{"formula": "Ni9Pr2Mg", "sg": "R3m", "xc": "PBE", "atomic volume [Å³/atom]": 14.4}
{"formula": "Ti2HfBa3O9", "sg": "Cmm2", "xc": "r2SCAN", "effective mass of electrons [m_0]": 0.72}
{"formula": "Ni2FeMn", "sg": "Pmmm", "xc": "PBEsol", "mass density [g/cm^3]": 8.730, "average distance from each atom to its closest neighbor [Å]": 2.461, "unit-cell parameter a [Å]": 2.480, "b lattice parameter [Å]": 3.532, "lattice parameter c [Å]": 4.955, "mean distance between the nickel site and the 12 closest atoms [Å]": 2.485}
{"formula": "Sn3CuO4", "sg": "P4mm", "case": "-0.8% isotropic strain within the (001) plane", "xc": "r2SCAN+D3(BJ)", "N(E) within ~0.2 eV of EF [states/eV per atom]": 0.193, "ΔE vs. the undeformed cell [meV/atom]": 1.575, "average in-plane normal stress (+ tensile, − compressive) [GPa]": -1.854}
{"formula": "Al2GaYN4", "sg": "C2/m", "case": "keeping the YScAl2N4 lattice", "xc": "PBEsol", "remark": "without LO-TO splitting", "highest optical phonon frequency at Γ [cm^-1]": 677}
{"formula": "Mo2S3Se", "sg": "P-3m1", "xc": "GLLB-SC", "hole effective mass (harmonic mean over directions) [m_0]": 0.869}
{"formula": "Al2Cr3TiC2", "sg": "P3m1", "case": "-1.2% uniaxial strain parallel to [11-20]", "xc": "PET-OMAD-S (machine-learned potential)", "atomic volume [Å³/atom]": 11.3}
{"formula": "WTaS2Se2", "case": "2D sheet, +0.5% in-plane biaxial strain", "xc": "PBEsol", "N(E) within ~0.2 eV of EF [states/eV per atom]": 0.475, "ΔE vs. the undeformed cell [meV/atom]": 0.592, "average in-plane stress σ2D (+ tensile, − compressive) [N/m]": 0.763}
{"formula": "SnZnCdO4", "sg": "Imma", "xc": "PBE", "remark": "doubtful: the gap is so narrow that the bands may be inverted", "hole effective mass (harmonic mean over directions) [m_0]": 1.583}
{"formula": "ScAl2GaO6", "sg": "R3", "case": "+1.12% shear strain between [1-100] and [0001]", "xc": "r2SCAN", "effective mass of electrons [m_0]": 0.49}
{"formula": "GaInNSb", "sg": "Cm", "xc": "rVV10", "atomic volume [Å³/atom]": 21.6}
{"formula": "GePbCSn", "sg": "R3m", "xc": "MACE-MPA-0 (machine-learned potential)", "remark": "doubtful: it includes the strain energy of another functional's geometry", "formation energy [eV per atom]": 0.73}